Calculated properties

1. (01$\bar{1}$2) surface of α-AlF$_{3}$ at its hexacoordinate site, reaction Al* + 3 F* + 2 PEt3(g) → Al vacancy + AlF3(PEt3)2(g) at a top Al atom (originally bonded to 6 F), 1.92 nm² supercell: rev-vdW-DF2//r2SCAN+rVV10 (remark: not checked against measurements) overall reaction energy per atom removed 2.63 eV